First-principles data

* amorphous HfO2 film surface with an areal OH density of 6.7/nm², reaction [C8H17S]* + HfCp(NMe2)3 → NMe2* + [C8H17S]Hf(C5H5)(NMe2)2 (HfCp(NMe2)3 = (cyclopentadienyl)tris(dimethylamido)hafnium) at a full inhibitor layer of 1-octanethiol (bound by OctSH + OH* → C8H17S* + H2O; 4.2 per nm²), surface cell area 1.19 nm², p = 10 Pa: transition-state theory on r2SCAN+rVV10 (remark: not checked against measurements; from a constrained structure, not a true saddle; one patch of a glass that a learned potential made; the final products' energy is unknown; with estimated vibrations) base-10 logarithm of the per-site net rate in s⁻¹ at 150 °C, assuming no competing reactions -49.2, base-10 logarithm of the per-site net rate in s⁻¹ at 250 °C, assuming no competing reactions -41.2, base-10 logarithm of the per-site net rate in s⁻¹ at 350 °C, assuming no competing reactions -35.7